First-principles data

Within RPBE, complex of one Nb atom on an Al site and one Al vacancy in tetragonal Al3Nb (space group I4/mmm, tetragonal) (D022 structure) (remark: not checked against measurements; uses lower magnetic states in which it wasn't relaxed) is found to have an E_bind (positive means attraction) for Al vacancy and Nb on Al's site of 0.34 eV.
Within HSE06 on r2SCAN geometries, an O atom (bonded to 2 In and 1 Zn at 1.89 to 2.13 Å) in a-InGaZnO (In:Ga:Zn = 2:1:1) (defect-free, quenched sample 4) (remark: such values missed their lab check; a learned potential made the glass) is found to have a ¹⁷O C_Q of 3.13 MHz.
Cl⁻ formation from gaseous HfCl2Br2 by electron-induced ion-pair dissociation, leaving HfClBr2⁺ was studied in PBE0-D3(BJ)//ωB97X-D3(BJ) (remark: not checked against measurements), where its 0 K thermochemical limit for the reaction equals 9.27 eV.
An O atom (bonded to 1 In, 1 Ga and 1 Zn; 3.00 Å from the defect) at interstitial H (charge +1; as a hydroxyl; nearest metals Zn at 2.6 Å, In at 2.7 Å, In at 2.8 Å, Ga at 3.2 Å and Ga at 3.2 Å) in low-density amorphous InGaZnO4 (5.53 g/cm³) was studied in HSE06 on r2SCAN geometries (remark: such values missed their lab check; a learned potential made the glass; includes a lasting rearrangement of the glass), where its ¹⁷O C_Q equals 5.49 MHz.
An O atom (bonded to 3 In; 4.00 Å from the defect) at an O vacancy (charge 0; the missing O was bonded to 2 In and 1 Ga; nearest metals Ga at 1.8 Å, In at 2.1 Å, In at 2.6 Å, In at 3.1 Å and In at 3.2 Å) in a-InGaZnO (In:Ga:Zn = 10:1:1) was studied in HSE06 on r2SCAN geometries (remark: such values missed their lab check; a learned potential made the glass; it may ionize in a larger cell; the sign means little, as η is near 1), where its ¹⁷O C_Q equals 3.06 MHz.
IrH(CO)4 → Ir(CO)4 + H (gas phase) was studied in B2GP-PLYP-D3(BJ)//ωB97X-D3(BJ) (remark: not checked against measurements), where its BDE(0 K) equals 3.13 eV.
Within DFT-PBEsol, polar orthorhombic HfO2 (space group Pca2_1) with 3.12% of the cations replaced by La and 3.12% by Ta (stress-free, one quasi-random Hf30LaTaO64 cell, lowest unconstrained path found for polarization reversal in 32 formula units) (remark: not checked against measurements) is found to have a transition-state energy for polarization switching, relative to the initial polar state of 58.0 meV per formula unit.
Within transition-state theory on optB88-vdW//r2SCAN+rVV10, trichloro(propyl)silane adsorbed on amorphous Al2O3 surface with an OH density of 7.2 nm⁻² (1.11 nm² cell) (remark: not checked against measurements; includes a surface proton's move; one patch of a glass that a learned potential made; the slab has a lower form) is found to have an Arrhenius Ea for molecular desorption at 250 °C of 0.77 eV, a log10 k_des (k_des in s⁻¹) for desorption of the intact molecule at 150 °C of 9.4, a log10 k_des (k_des in s⁻¹) for desorption of the intact molecule at 250 °C of 11.2 and a log10 k_des (k_des in s⁻¹) for desorption of the intact molecule at 350 °C of 12.4.
Within HSE06-D3(BJ)//r2SCAN+rVV10 with a CCSD(T) cluster correction, the etch step (*O)SiF3 + HCl(g) + H2O(g) → *OH + H2O(g) + SiClF3(g) (HCl breaking the last Si-O back bond, with H2O as the proton's relay; once the site has reacted with 1 HF) on hydroxylated α-quartz SiO2(0001) (9.7 geminal silanols/nm²) (1.44 nm² cell) (remark: not checked against measurements; a better way to the gas may need less) is found to have a ΔE_des for removal of both gas-phase products of 1.26 eV.
the reaction Al(CH3)(Cp)* → Al(CH3)* + (Cp)* on Al/Ir-terminated IrAl(110) was studied in harmonic transition-state theory on rev-vdW-DF2 (remark: this method missed its lab check on barriers), where its log₁₀ of the forward rate constant kf (s⁻¹) at 200 °C equals 8.9, its log₁₀ of the forward rate constant kf (s⁻¹) at 300 °C equals 9.7, its log₁₀ of the forward rate constant kf (s⁻¹) at 400 °C equals 10.3 and its 300 °C reverse rate constant per site at unit coverages, log10(k/s⁻¹) equals 9.4.
the gas-phase dissociative electron attachment e⁻ + BiPh → Bi + Ph⁻ was studied in B2GP-PLYP-D3(BJ)//ωB97X-D3(BJ) (remark: not checked against measurements), where its 0 K thermochemical limit for the reaction equals 1.29 eV.
Within r2SCAN+rVV10, orthorhombic Pca2₁ Hf0.5Zr0.5O2 ((111) film at -1% biaxial strain, one quasi-random Hf16Zr16O64 cell) is found to have a crystal density of 8.369 g/cc and an effective polar vibrational mode frequency of 318 1/cm.
Within binary-encounter-Bethe (BEB) theory on Hartree-Fock orbitals with an ωB97M-V threshold, gaseous GaEt2Cl (name: chlorodiethylgallium) (remark: not checked against measurements) is found to have a total electron-impact ionization cross section at 70 eV of 17.1 Å², a total electron-impact ionization cross section at 100 eV of 16.7 Å², a total electron-impact ionization cross section at 200 eV of 13.2 Å², a total electron-impact ionization cross section at 500 eV of 7.88 Å² and a total electron-impact ionization cross section at 1000 eV of 4.84 Å².
anatase TiO2 with 1 Ga for Ti and 1 Ta for Ti in 16 formula units (lowest arrangement found, stress-free, space group Pmm2, the ideal anatase cell's axes a ≤ b) was studied in DFT-PBEsol (remark: not checked against measurements), where its lattice parameter a equals 3.773 angstrom, its cell parameter along the b axis equals 3.776 angstrom, its unit cell parameter c equals 9.628 angstrom and its formula-unit volume equals 34.29 Å³.
a 5-atom W cluster on bare TiC(100) (lowest form found, unreacted with the surface) was studied in RPBE (remark: the same calculation in r2SCAN+rVV10 missed its lab check; rests on an intact structure that is metastable against reacting with the surface), where its ΔE of fission into supported clusters of size 3 and 2 equals 3.57 eV.
a near-interface O vacancy with incorporated NH in model 2 of the a-SiO2/a-InGaZnO4 stack (5.7 Å into the amorphous SiO2 from interface 2) was studied in DFT-r2SCAN (remark: one site in one model; this method missed its lab check), where its r(N-H) at charge 0 equals 1.008 angstrom, its harmonic wavenumber of the N-H stretching vibration for charge state 0 equals 3604 1/cm, its N-H stretching-mode wavenumber including anharmonicity, charge state 0 equals 3464 1/cm, its harmonic ν(N-D) at q = 0 equals 2633 1/cm and its anharmonic N-deuterium stretching vibrational frequency in the 0 charge state equals 2558 1/cm.